InGaZnO$_4$ (R3m) containing 1.4×10²¹ cm⁻³ of Re_Ga defects (11.1% of Ga sites) (gallium and zinc occupying different crystal layers, neutral dopant superlattice, r2SCAN cell parameters of the undoped host, site symmetry m (C$_s$), SOC excluded) was studied in HSE06 on r2SCAN geometries (remark: not checked against measurements; another form is close in energy, and other methods may prefer it), where its Re character of the CBM equals 6.7 % and its conduction band edge spin splitting (minority minus majority) equals -0.152 eV.